1. Pt3S4Te2 [C2/m, monoclinic]: DFT-r2SCAN density of states N(E) averaged over approximately E_F ± 0.2 eV 0.198 states/eV per atom
2. La2Zn3Ga2 [C2/m, monoclinic]: SevenNet-0 (machine-learned potential) cell volume per atom 21.8 Å³/atom
3. MgPb6S7 [P-1, triclinic], Li_i^0, 28-atom supercell, elemental reference states: DFT-HSE06 (remark: doubtful: it includes the strain energy of another functional's geometry) formation energy E_f -0.05 eV
4. HfTa2Nb3C6 [P3m1], neutral Ta vacancy (site 1 of 2), 48-atom cell, from the pure elements: DFT-HSE06 (remark: doubtful: it includes the strain energy of another functional's geometry) formation energy E_f 6.21 eV
5. SrPtAgGa2 [P4/nmm, tetragonal], (100)-oriented surface, thickness t = 8.8 Å: r2SCAN+SOC (remark: doubtful: it includes the strain energy of another functional's geometry) γ_surf 0.97 J/m2
6. Pt3Sn [P63/mmc], (0001) surface, 4.6 Å film: DFT-PBEsol work function φ 5.14 eV
7. MgFe4Rh5 [P4/mmm, tetragonal], (110)-oriented surface, thickness t = 8.4 Å: HSE03 density of states N(E) averaged over approximately E_F ± 0.2 eV 0.333 states/eV per atom, spin polarization near the Fermi level -46.24 %, maximum spin magnetic moment on a single atom 3.646 μB
8. Co21Ga2B6 [Fm-3m, cubic], Ir_Co (next to 2 B), 1 in every 21 substituted: optB88-vdW density of states N(E) averaged over approximately E_F ± 0.4 eV 1.232 states/eV per atom, spin polarization near the Fermi level -25.57 %, maximum spin magnetic moment on a single atom 1.215 μB
9. RhTeS2 [R-3m, rhombohedral]: r2SCAN+D3(BJ)-ATM+SOC (remark: doubtful: it includes the strain energy of another functional's geometry) E_form -0.42 eV atom⁻¹
10. Hg2ZnTe3 [I-4m2, tetragonal], Bi_Te (next to 4 Hg), 1 in every 15 substituted: DFT-r2SCAN calculated HOMO-LUMO gap 0.000 eV
11. Si2CGe [Pmc2_1, orthorhombic]: WC density of states N(E) averaged over approximately E_F ± 0.4 eV 0.090 states/eV per atom
12. Li4ZrTiO6 [C2]: DFT-HSE06 (remark: doubtful: it includes the strain energy of another functional's geometry) mixing energy relative to Li2TiO3 and Li2ZrO3 in the C2/c structure 5.863 meV atom⁻¹